1. tetragonal SnK₂Br₆, biaxial ε∥ = +1.2%, (001) plane: GGA-PBE elastic strain energy 0.259 meV/atom, average in-plane normal stress (+ tensile, − compressive) 0.120 GPa
2. NiFe₃B₂ [No. 42], +2% biaxial strain parallel to (001), zero out-of-plane strain: PET-OMat-S (machine-learned potential) elastic strain energy 11.56 meV/atom, average in-plane normal stress (+ tensile, − compressive) 9.832 GPa
3. 3C-GeC, biaxial ε∥ = -1%, (001) plane: MACE-MPA-0 (machine-learned potential) elastic strain energy 2.268 meV/atom, average in-plane normal stress (+ tensile, − compressive) -2.949 GPa
4. WSSe [No. 164], +1.5% shear deformation between [11̄00] and [112̄0]: LDA elastic strain energy 1.221 meV/atom, τ_shear 1.420 GPa
5. GaAlSb2 [R3m], +0.5% biaxial strain in the (0001) plane: PET-MAD-S 1.6 (machine-learned potential) elastic strain energy 0.485 meV/atom, average in-plane normal stress (+ tensile, − compressive) 0.530 GPa
6. Zn₄S₂SeTe [No. 156], +1.5% uniaxial strain parallel to [0001]: PET-OMat-S (machine-learned potential) elastic strain energy 1.530 meV/atom, uniaxial stress σ (positive in tension) 1.421 GPa
7. Ge₂BiSbS₅ [No. 8], -0.5% uniaxial strain parallel to [001]: PET-OMat-S (machine-learned potential) elastic strain energy 1.628 meV/atom, uniaxial stress σ (positive in tension) 0.841 GPa
8. MoSeTe, sheet, +3% biaxial strain in its plane: GGA-PBE elastic strain energy 20.18 meV/atom, mean in-plane 2D stress (positive = tensile) 3.108 N/m
9. Al₃Co [No. 123], biaxial ε∥ = +0.8%, (001) plane: PET-OMat-S (machine-learned potential) elastic strain energy 1.647 meV/atom, average in-plane normal stress (+ tensile, − compressive) 2.326 GPa
10. GeSiO4 [Cmmm], +2% uniaxial strain along [100]: MACE-MPA-0+D3(BJ) (machine-learned potential) elastic strain energy 4.921 meV/atom, uniaxial stress σ (positive in tension) 8.896 GPa
11. Ga₄TeSeS₂ [No. 156], biaxial ε∥ = +0.8%, (0001) plane: PBE+D3(BJ) elastic strain energy 0.926 meV/atom, average in-plane normal stress (+ tensile, − compressive) 0.851 GPa
12. Ni6In2BiSb [Pmm2], +0.5% biaxial strain in the (100) plane: PET-OMat-S (machine-learned potential) elastic strain energy 0.424 meV/atom, average in-plane normal stress (+ tensile, − compressive) 0.815 GPa